formula & space group & functional & avg. distance from S to its 4 NNs [angstrom] \\
\hline
Li$_2$K$_2$TeS & Imma & PBEsol & 2.502 \\